Simulation summary

compound & symmetry & system & theory & remark & result \\
\hline
monoclinic Sr2MgIn3 & Cm & - & r2SCAN+rVV10 & - & DOS within ~0.2 eV of EF 0.366 states/eV per atom \\
trigonal AuAgCl6 & P312 & biaxial ε∥ = +0.75%, (0001) plane & r²SCAN & - & average volume per atom 23.8 Å³ per atom \\
tetragonal CdHgSi2P4 & I-4 & at the lattice parameters of MgHgSi2P4 & LDA & - & orientationally averaged effective hole mass (harmonic average) 0.239 mₑ \\
monoclinic ordered Co3Al2.5Ga1.5 & Pm & - & r²SCAN & - & DOS within ~0.4 eV of EF 0.662 states/eV per atom \\
monoclinic C18H10Br2N2 & P2_1/c & - & r2SCAN+D3(BJ) & - & formation energy -0.06 eV atom⁻¹ \\
rhombohedral CaTlInPbBr6 & R3 & - & SCAN & doubtful & effective mass of electrons 1.11 mₑ \\
hexagonal Y2Cu2Te & P-6m2 & - & r²SCAN & - & lattice parameter a 4.124 Å; lattice parameter c 7.873 Å; volumetric mass density 6.194 g/cm3; mean nearest-neighbour distance 2.790 Å \\
monoclinic Sn2SbTe2Se & Pm & - & rVV10 & - & DOS within ~0.4 eV of EF 0.277 states/eV per atom; isotropic shear modulus μ (Hill approximation) 10.17 GPa; modulus of elasticity (Hill average) 26.55 GPa; Poisson's ratio (Hill) 0.305 \\
tetragonal Y2SeO6 & I-42m & - & rMS-RPBEl & doubtful & orientationally averaged effective hole mass (harmonic average) 2.294 mₑ \\
monoclinic Cs6H2ClF3 & Cm & - & r²SCAN & - & average volume per atom 31.1 Å³ per atom \\
orthorhombic Au3AsS4 & Pmn2_1 & - & PET-MAD-S 1.6 (machine-learned potential) & without LO-TO splitting & highest phonon wavenumber at q = 0 (without LO–TO splitting) 399 1/cm \\
AgBC4P4 & P-43m & - & HSE06 & - & formation energy 1.00 eV atom⁻¹ \\